First-principles data

| Compound | Space group | Functional | Mean atomic volume [A^3/atom] |
|---|---|---|---|
| PbInTi₂ | #123 | r²SCAN | 20 |